We ran DFT-PBE on GeZr₂TiO₈ (space group P4̄m2, No. 115) (same cell size and shape as HfZr₂TiO₈) and found that its mean distance to the nearest neighbour is 2.002 Å and its mean distance from the Ge site to its 4 nearest neighbours is 1.982 Å.

We ran PET-MAD-S 1.6+D3(BJ) (machine-learned potential) on In₅GaP₆ (space group P4̄m2, No. 115) and found that its volume is 24 Å³/atom.

We ran PBE+D3 on ZnAuGaO₄ (space group R3m, No. 160) and found that its density of states within about 0.2 eV of the Fermi level is 0.260 states/eV per atom.

We ran DFT-PBE on GaAlNP (space group Pmm2, No. 25) (biaxially strained by -0.5% in the (001) plane) and found that its energy relative to the unstrained cell is 0.442 meV/atom and its mean in-plane stress, positive in tension is -0.866 GPa.

We ran DFT-PBE on AlTaO4 (space group Cmmm) (+1% biaxial strain in the (100) plane) and found that its longest distance from Al to its first shell of neighbours is 2.006 Å and its strain normal to the (100) plane is -0.182 %.

We ran DFT-PBE on SrCuSb (space group F-43m) and found that its energy of formation is -0.5 eV/atom.

We ran DFT-r2SCAN on Ca₂VNbO₆ (space group P4/mmm, No. 123) (remark: doubtful: it includes the strain energy of another functional's geometry) and found that its energy of formation is -3.1 eV/atom.

When zirconium orthosilicate (space group P2/c, No. 13) (pressure: 8 GPa) is calculated with SCAN, the mean electron mass is 1.57 m_e.

When AlScGaN₃ (space group I4mm, No. 107) is calculated with DFT-PBEsol, the volume is 10 Å³/atom.

When Fe₆CoNi₅ (space group P4/mmm, No. 123) is calculated with DFT-PBEsol (remark: doubtful), the spin polarisation near the Fermi level is -37.16 %.

We ran PET-OMat-S (machine-learned potential) on MnGeS₂ (space group C2/m, No. 12) and found that its elastic Debye temperature is 362.2 K.

We ran DFT-PBEsol on YInN2 (space group C2/m) (-2% uniaxial strain along [100]) and found that its volume is 13 Å³/atom.

We ran revPBE on RuCoAl₂ (space group I4/mmm, No. 139) and found that its volume is 13 Å³/atom.

When Sc₂YAlO₆ (space group P6̄m2, No. 187) is calculated with SevenNet-0 (machine-learned potential), the energy of formation is -3.2 eV/atom.

We ran SevenNet-0 (machine-learned potential) on Y₃TlZnP₄ (space group P4̄3m, No. 215) and found that its energy of formation is -0.8 eV/atom.

We ran DFT-r2SCAN on W2S3Se (space group P3m1) (remark: doubtful: it includes the strain energy of another functional's geometry) and found that its energy of formation is -0.8 eV/atom.